At the PBE0-D3(BJ)//ωB97X-D3(BJ) level, the gas-phase dissociative ionization e⁻ + WOCl4(OMe2) → WOCl4⁺ + Me2O + 2 e⁻ (remark: not checked against measurements) shows a 0 K thermochemical limit for the reaction of 10.89 eV.
According to B2GP-PLYP-D3(BJ)//ωB97X-D3(BJ), the gas-phase dissociative ionization e⁻ + AlPhCl → AlPh + Cl⁺ + 2 e⁻ (remark: not checked against measurements) has a 0 K thermochemical limit for the reaction of 16.49 eV.
According to B2GP-PLYP-D3(BJ)//ωB97X-D3(BJ), the gas-phase dissociative ionization e⁻ + SiH2(NEt2)2 → SiH2(NEt2)⁺ + NEt2 + 2 e⁻ (remark: not checked against measurements) has a 0 K thermochemical limit for the reaction of 9.98 eV.
At the r2SCAN-D4//ωB97X-D3(BJ) level, the electron-induced cleavage of a free GaCl(NH3) molecule into neutral GaCl, the NH3⁺ fragment ion and 2 outgoing electrons (remark: not checked against measurements) shows a 0 K thermochemical limit for the reaction of 10.36 eV.
According to r2SCAN-D4//ωB97X-D3(BJ), the gas-phase dissociative electron attachment e⁻ + AlMe(OiPr) → AlMe + OiPr⁻ (remark: not checked against measurements) has a 0 K thermochemical limit for the reaction of 1.89 eV.
According to r2SCAN-D4//ωB97X-D3(BJ), the GeBr2 + F⁻ channel of DEA to gaseous GeFBr2 (remark: not checked against measurements) has a 0 K thermochemical limit for the reaction of 0.14 eV.
At the B2GP-PLYP-D3(BJ)//ωB97X-D3(BJ) level, the gas-phase dissociative ionization e⁻ + disilazane → NSi2H6⁺ (rearranged) + H + 2 e⁻ (remark: not checked against measurements) shows a 0 K thermochemical limit for the reaction of 10.31 eV.
According to CCSD(T)//ωB97X-D3(BJ), the gas-phase dissociative ionization e⁻ + IrMeF → IrF + CH3⁺ + 2 e⁻ (remark: not checked against measurements; includes a large, rough spin-orbit shift; a ground state's spin is unsure) has a 0 K thermochemical limit for the reaction of 12.71 eV.
At the CCSD(T)//ωB97X-D3(BJ) level, the electron-induced dipolar dissociation of gaseous OsO4 into O⁻ and OsO3⁺ (remark: not checked against measurements; some of this molecule's thresholds have a large triples correction) shows a 0 K thermochemical limit for the reaction of 14.16 eV.
At the PBE0-D3(BJ)//ωB97X-D3(BJ) level, the gas-phase dissociative ionization e⁻ + SnHMe → SnMe + H⁺ + 2 e⁻ (remark: not checked against measurements) shows a 0 K thermochemical limit for the reaction of 16.13 eV.
At the ωB97M-V//ωB97X-D3(BJ) level, the gas-phase dissociative electron attachment e⁻ + PH2(OEt) → PH2⁻ + OEt (remark: not checked against measurements; a structure keeps a stray imaginary mode) shows a 0 K thermochemical limit for the reaction of 2.14 eV.
At the PBE0-D3(BJ)//ωB97X-D3(BJ) level, the gas-phase dissociative ionization e⁻ + CF3CHO → CF2CHO⁺ + F + 2 e⁻ (parent molecule: trifluoroacetaldehyde) shows a 0 K thermochemical limit for the reaction of 13.97 eV.
According to r2SCAN-D4//ωB97X-D3(BJ), the appearance of F⁺ from gaseous NiHF under electron impact (co-products: NiH + 2 e⁻) (remark: not checked against measurements) has a 0 K thermochemical limit for the reaction of 22.07 eV.
According to r2SCAN-D4//ωB97X-D3(BJ), the gas-phase dissociative ionization e⁻ + InEt2(hmds) → InEt(hmds)⁺ + C2H5 + 2 e⁻ (hmds: bis(trimethylsilyl)amido) (remark: not checked against measurements) has a 0 K thermochemical limit for the reaction of 7.78 eV.
According to CCSD(T)//ωB97X-D3(BJ), the gas-phase dissociative electron attachment e⁻ + InMe2(SiH3) → InMe(SiH3)⁻ + CH3 (remark: not checked against measurements) has a 0 K thermochemical limit for the reaction of 0.98 eV.
At the ωB97M-V//ωB97X-D3(BJ) level, the gas-phase dissociative ionization e⁻ + TiCpMe3 → TiMe3 + Cp⁺ + 2 e⁻ (remark: not checked against measurements) shows a 0 K thermochemical limit for the reaction of 11.97 eV.
According to ωB97M-V//ωB97X-D3(BJ), dissociative electron attachment to gas-phase ZrH2Cl yielding ZrH2⁻ + Cl (remark: not checked against measurements; a structure keeps a stray imaginary mode) has a 0 K thermochemical limit for the reaction of 4.65 eV.
According to PBE0-D3(BJ)//ωB97X-D3(BJ), the HfCl2(O2CH) + Cl⁻ channel of DEA to gaseous HfCl3(O2CH) (remark: not checked against measurements) has a 0 K thermochemical limit for the reaction of 1.61 eV.
According to CCSD(T)//ωB97X-D3(BJ), the gas-phase dissociative electron attachment e⁻ + AlMe2(OSiH3) → AlMe2⁻ + SiH3O (remark: not checked against measurements) has a 0 K thermochemical limit for the reaction of 5.03 eV.
According to r2SCAN-D4//ωB97X-D3(BJ), the gas-phase dissociative ionization e⁻ + AuCl(PMe3) → Au(PMe3)⁺ + Cl + 2 e⁻ (remark: not checked against measurements) has a 0 K thermochemical limit for the reaction of 10.33 eV.
At the CCSD(T)//ωB97X-D3(BJ) level, the gas-phase dissociative electron attachment e⁻ + C2H → C2 + H⁻ (parent molecule: ethynyl radical) (remark: not checked against measurements) shows a 0 K thermochemical limit for the reaction of 4.15 eV.
At the CCSD(T)//ωB97X-D3(BJ) level, the gas-phase dissociative ionization e⁻ + GaMe2Cl → GaMe2⁺ + Cl + 2 e⁻ (remark: not checked against measurements) shows a 0 K thermochemical limit for the reaction of 10.69 eV.
At the PBE0-D3(BJ)//ωB97X-D3(BJ) level, the gas-phase dissociative electron attachment e⁻ + CHF2CF2 → CHF2CF + F⁻ (parent molecule: 1,1,2,2-tetrafluoroethyl radical) (remark: not checked against measurements) shows a 0 K thermochemical limit for the reaction of 1.79 eV.
At the PBE0-D3(BJ)//ωB97X-D3(BJ) level, the gas-phase dissociative ionization e⁻ + SiCl(NMe2)2 → Si(NMe2)2 + Cl⁺ + 2 e⁻ (remark: not checked against measurements) shows a 0 K thermochemical limit for the reaction of 16.03 eV.